Calculated properties

RPBE run on interfacial H in the Cu(111)/TaN(111) coincidence cell (rocksalt TaN terminated by Ta), one impurity atom per 0.72 nm², near-coincidence match of 13:9 surface cells, in-plane rotation 13.9°, misfit accommodated by straining TaN -2.3% and -2.3% (remark: not checked against measurements; an idealized interface, with no sites tried inside the TaN; the partner has distorted) finished: E_seg,min (from a bulk Cu interstitial site, negative if bound) = -0.61 eV